| Compound | Symmetry | Theory | Result |
|---|---|---|---|
| Nb2CrMn | P4/mmm | DFT-r2SCAN | field gradient Vzz (Nb) 0.85 ×10²¹ V/m²; field gradient's asymmetry (Nb) 0.46; quadrupole coupling size (Nb) 6.58 MHz; highest NQR line (Nb) 1.08 MHz; field gradient Vzz (Cr) -0.57 ×10²¹ V/m²; field gradient's asymmetry (Cr) 0.00 |
| Y2AlVO6 | P2_1/c | r²SCAN+U | field gradient Vzz (Y) -6.81 ×10²¹ V/m²; field gradient's asymmetry (Y) 0.10; field gradient Vzz (Al) 0.56 ×10²¹ V/m²; field gradient's asymmetry (Al) 0.70; quadrupole coupling size (Al) 1.97 MHz; highest NQR line (Al) 0.547 MHz |